Cr$_4$CoNiB$_4$ [#47], superlattice with 1/1 periodicity
functional: r2SCAN-L
remark: doubtful: it includes the strain energy of another functional's geometry
ΔE$_f$: -0.30 eV per atom

ZrTiSe$_2$H$_2$Br$_2$ [#160], superlattice with 2/2 periodicity
functional: r2SCAN+D3(BJ)
volume: 17.9 Å³ per atom

Pd$_2$AlGa [#123], superlattice with 1/1 periodicity
functional: TM
average DOS within approximately ±0.4 eV of the Fermi level: 0.358 states/eV per atom

CsRbZn$_2$SbP [#156], superlattice with 1/1 periodicity
functional: PET-OMat-S (machine-learned potential)
ΔE$_f$: -0.34 eV per atom